First-principles data

crystal & system & method & remark & site-averaged O 1s CLS (64 sites, site BE minus mean O BE in the defect-free film) [eV] & O 1s core-level shift (CLS) from the mean O 1s BE of the defect-free film, minimum across 64 sites [eV] & O 1s chemical shift with respect to the average O 1s binding energy in the defect-free film, highest of 64 sites [eV] & site-to-site variation (1σ) in the O 1s core-level shift across 64 sites [eV] & O 1s core-level binding energy shift relative to the O average in the defect-free film, averaged over the 5 sites bonded to 2 Ga and 1 Zn [eV] & O 1s core-level binding energy shift relative to the O average in the defect-free film, averaged over the 5 sites bonded to 1 Ga and 2 Zn [eV] \\
\hline
amorphous InGaZnO4 of low density (5.53 g/cm³) & random atom, defect-free & LAK ΔSCF on r²SCAN geometries & not checked against measurements; a learned potential made the glass & 0.01 & -0.83 & 0.87 & 0.36 & 0.18 & -0.22 \\